Computed values

With r²SCAN, we obtain for CuO₄Pt (No. 14) a density of states at the Fermi level with spin-orbit coupling of 0.35 per eV per atom and an atomization energy per atom with SOC of 3.91 eV per atom.
With r²SCAN, we obtain for Fe₂Re₃ (No. 213) a density of states at the Fermi level with spin-orbit coupling of 0.83 per eV per atom.
Calculations on CoGeSc (No. 189) with r²SCAN yield a distance between the nearest cobalt and germanium atoms of 2.45 Å and a distance between the nearest scandium and germanium atoms of 2.72 Å.
Calculations on BaSrMgAsP (Cmc21) with r2SCAN+rVV10 shifted to the HSE06 gap yield a theoretical blueshift of the absorption onset from the bandgap of 0.17 eV, a lowest photon energy with direct absorption coefficient α_dir ≥ 10 μm⁻¹ of 2.47 eV, an α_direct at λ = 589 nm of 2.3 per μm and a maximum theoretical PV efficiency for a 0.5-micrometer-thick absorber (direct absorption only) of 20.0 %.
With r²SCAN, we obtain for BiF₆Sc (No. 148) a second-order elastic constant C11 of 22.6 GPa, a second-order elastic constant C12 of -15.1 GPa, a second-order elastic constant C13 of 8.0 GPa, a second-order elastic constant C33 of 38.9 GPa, a second-order elastic constant C44 of 25.5 GPa and a second-order elastic constant C14 of -13.4 GPa.
With r2SCAN+rVV10, we obtain for C₁₄H₁₀N₂NiO₄S₄ (No. 2) a distance between the nearest nitrogen and hydrogen atoms of 1.04 Å, a distance between the nearest hydrogen and carbon atoms of 1.08 Å, a distance between the nearest carbon and oxygen atoms of 1.22 Å, a C–C nearest-neighbor distance of 1.37 Å, a distance between the nearest carbon and sulfur atoms of 1.72 Å and a distance between the nearest nickel and sulfur atoms of 2.15 Å.
Calculations on BMgNaO₃ (No. 15) with r²SCAN yield a pressure derivative of the band gap of 88.7 meV/GPa, a theoretical derivative of the band gap with respect to ln V of -8.36 eV, a theoretical direct-gap volume deformation potential a_V of -8.36 eV and an inverse volume compressibility of 94.2 GPa.
Calculations on Ba7B4Se13 (C2/c) with r2SCAN+rVV10 yield an energy offset between the first and second valence bands of 0.00 eV.
With r²SCAN, we obtain for Fe₄MgP₁₂ (No. 204) an iron 3d occupation number per atom of 7.1, a band center ε_3d − E_F of occupied Fe states of -1.65 eV, a phosphorus 3p occupation number per atom of 3.5 and a band center ε_3p − E_F of occupied P states of -4.06 eV.
Calculations on C₁₃H₉CoN₅O₅ (No. 15) with r2SCAN+rVV10 yield an average Bader volume of Co of 9.3 Å^3, an average Bader volume of C of 9.4 Å^3, an average Bader volume of O of 14.4 Å^3, an average Bader volume of N of 10.5 Å^3 and an average Bader volume of H of 5.6 Å^3.
Calculations on AgCu2SiSe4 (I-42m) with r²SCAN yield a real part of the dielectric function at 633 nm of 4.5 and an imaginary relative permittivity (2nk) at 633 nm of 0.52.
With r²SCAN, we obtain for LaO₆PtRa₂ (No. 225) a J_s of 0.072 T and a P(E_F) of -100 %.